Simulation summary

Ta2BiY2LaO12 in No. 15
functional: r²SCAN
cell volume per atom: 13.1 A^3/atom

Pm-3n Nb3Ge(100) on Fm-3m CaO(100)
functional: r2SCAN+rVV10
smallest cross-interface atomic separation: 2.06 angstrom
interfacial dipole shift: 2.01 eV

LaScO3(001) (orthorhombic perovskite structure)/Hf(0001) interface
functional: r2SCAN+rVV10
remark: this method failed a lab check: a work of adhesion's change between two substrates
work of separation W_sep: 2.30 J/m2
work of adhesion Wad (at most 2γ_metal): 2.30 J/m2
wetting angle: 86.5 degrees

C14 Be2W
functional: r²SCAN
enthalpy of formation: -0.32 eV atom⁻¹

ZrGe2(010) deposited on KF(100)
functional: r2SCAN+rVV10
smallest cross-interface atomic separation: 2.51 angstrom
interfacial dipole shift: 3.49 eV

Pnma SrSnO3(001) on F-43m InP(110)
functional: r2SCAN+rVV10 with HSE06 band edges
VBM of SrSnO3 relative to InP: -2.49 eV
CBM of SrSnO3 relative to InP: -0.293 eV

bilayer with SnSe2 on top of InSe
functional: r2SCAN+rVV10
Eb: 11.9 meV/Å²
interlayer distance d: 3.52 angstrom
dipole-induced potential step at the interface: 0.0231 eV

Fm-3m NdSe(100) on Pnma Ca2Si(100)
functional: r2SCAN+rVV10
smallest cross-interface atomic separation: 2.77 angstrom
interfacial dipole shift: 0.536 eV

AlNi4Th in No. 65, (110) facet, no spin
functional: r²SCAN
specific surface energy: 1.86 J/m2

HfC/BP(110) Schottky contact
functional: r²SCAN
interfacial energy: 1.15 J/m2

Y2O4 in No. 157
functional: G0W0@r2SCAN (with r2SCAN's spin-orbit coupling added)
calculated lowest direct G₀W₀ quasiparticle gap including SOC: 6.54 eV
calculated G₀W₀+SOC gap difference Eg(direct) − Eg(fundamental): 0.26 eV

NaCl(110) deposited on MgV2O6(001)
functional: r2SCAN+rVV10
work of separation W_sep: 0.471 J/m2
smallest cross-interface atomic separation: 2.27 angstrom
interfacial dipole shift: -0.576 eV

In0.6875Ga0.3125As0.75P0.25/InxAl1−xP (x = 0.625) heterojunction on InP(001)
functional: HSE06 with spin–orbit coupling
CBM of In0.625Al0.375P relative to In0.6875Ga0.3125As0.75P0.25: 0.794 eV
VBM of In0.6875Ga0.3125As0.75P0.25 relative to In0.625Al0.375P: 0.420 eV
calculated energy gap of In0.6875Ga0.3125As0.75P0.25: 0.723 eV
calculated energy gap of In0.625Al0.375P: 1.94 eV

LiBr(110) deposited on GaP(110), fit 2
functional: r2SCAN+rVV10
work of separation W_sep: 0.745 J/m2
smallest cross-interface atomic separation: 2.63 angstrom
interfacial dipole shift: -0.884 eV

SrRuO3(010) on orthorhombic SrZrO3(010)
functional: r2SCAN+rVV10 with HSE06 band edges
remark: this method failed a lab check: a barrier's change between two metals on one substrate
Schottky barrier to the conduction band: 2.46 eV
Schottky barrier to the valence band: 2.84 eV

Pnma PdSi(101) on F-43m ZnS(110), fit 2
functional: r2SCAN+rVV10
remark: this method failed a lab check: work of separation
work of separation W_sep: 0.728 J/m2